Calculated properties

zinc-blende GeSi in F-43m, substitutional Se impurity at the Ge site, ordered structure, +2 charge state, electron-phonon scattering neglected; r²SCAN + T-matrix and Boltzmann transport (remark: this method missed its lab check on dopants that give free carriers; the real, disordered material conducts heat much less well); κ_lat(300 K) at a defect concentration of 1×10¹⁷ cm⁻³ 128 W/m-K; κ_lat(300 K) at a defect concentration of 1×10¹⁸ cm⁻³ 127 W/m-K; phononic thermal conductivity at 300 K with 1 × 10¹⁹ defects per cubic centimetre 123 W/m-K; lattice thermal conductivity (LTC) with 1 × 10^20 defects/cm^3 at T = 300 K 95.3 W/m-K; 300 K lattice thermal conductivity at a defect density of 1E21 cm-3 42.4 W/m-K